Crystal  Symmetry  Case  Method  Result
PtIn  P63/mmc  (11-20) surface  r2SCAN  vacuum work function 4.39 eV
tetragonal Ag16CdBe7Ge8S32  I-4, no. 82  -  r2SCANh  E_f -0.55 eV/atom